Calculated properties

The etch step (*Ge)GeH2(OH) + HF(g) + H2O(g) → *GeH + GeH2F(OH)(g) + H2O(g) (HF breaking the last Ge-Ge back bond, with H2O as the proton's relay) on Ge(111), with one H on each top Ge atom (1.25 nm² cell) was studied in transition-state theory on RPBE//r2SCAN+rVV10 (remark: r2SCAN+rVV10 missed its lab check on barriers), where its log10 of the rate constant of crossing the barrier in s⁻¹ (from the adsorbed state, 25 °C) equals -14.2, its log10 of the rate constant of crossing the barrier in s⁻¹ (from the adsorbed state, 250 °C) equals -3.1 and its log10 of the rate constant of crossing the barrier in s⁻¹ (from the adsorbed state, 600 °C) equals 2.8. Within transition-state theory on rev-vdW-DF2//r2SCAN+rVV10, the reaction O-H* + O-VCl3* → (O)2VCl2* + HCl (later ligand exchange; following O-H* + VCl4 → O-VCl3* + HCl; the grafted V is bonded to one O and one OH of the surface) on amorphous SiO2 with an areal OH density of 4.1 groups/nm² (surface cell area 1.45 nm²) (remark: r2SCAN+rVV10 missed its lab check on barriers; one patch of a glass that a learned potential made) is found to have a log10 of the rate constant of crossing the barrier in s⁻¹ (100 °C) of 3.7, a log10 of the rate constant of crossing the barrier in s⁻¹ (200 °C) of 5.5, a log10 of the rate constant of crossing the barrier in s⁻¹ (300 °C) of 6.8 and a log10 of the rate constant of crossing the barrier in s⁻¹ (400 °C) of 7.6.